amorphous SiO₂ with 4.1×10¹⁴ OH/cm², reaction O-H* + AlCl3 → O-AlCl2* + HCl (first ligand exchange), A = 1.45 nm² per surface cell | RPBE//r²SCAN+rVV10 (remark: r2SCAN+rVV10 missed its lab check on barriers; a lower path may exist; one patch of a glass that a learned potential made) | activation energy from the adsorbed state 0.80 eV | transition state energy with respect to the isolated reactants -0.08 eV | reverse activation energy from the adsorbed products 0.13 eV | maximum uphill energy along the full pathway through desorption, from any state to any later one 0.80 eV
Si(111), with one H on each top Si atom, etch step (*Si)SiF3 → *SiF + SiF2(g) (SiF2 leaving), 1.15 nm² cell | HSE06-D3(BJ)//r²SCAN+rVV10 (remark: r2SCAN+rVV10 missed its lab check on barriers) | barrier height 2.29 eV | reverse activation energy from the adsorbed products 0.23 eV | effective activation energy E_a,eff (largest uphill climb from any state to a later one, desorption included) 2.41 eV